With r2SCAN + T-matrix and Boltzmann transport, we obtain for a calcium-for-silicon substitution in 3C-SiC (q = -1, S = 1/2, n_def = 1 × 10²⁰ cm⁻³, no scattering by free electrons or holes) (remark: this method missed its lab check on dopants that give free carriers; leaves out scattering by the defect's spin or reorientation) a mean phonon-defect scattering rate τ⁻¹ at 2 THz from the mass perturbation VM alone of 0.012 ns⁻¹, a mean phonon-defect scattering rate τ⁻¹ at 3 THz from the mass perturbation VM alone of 0.071 ns⁻¹, a mean phonon-defect scattering rate τ⁻¹ at 4 THz from the mass perturbation VM alone of 0.27 ns⁻¹, a mean phonon-defect scattering rate τ⁻¹ at 6 THz from the mass perturbation VM alone of 2.3 ns⁻¹, a mean phonon-defect scattering rate τ⁻¹ at 8 THz from the mass perturbation VM alone of 17 ns⁻¹ and a mean phonon-defect scattering rate τ⁻¹ at 12 THz from the mass perturbation VM alone of 20 ns⁻¹.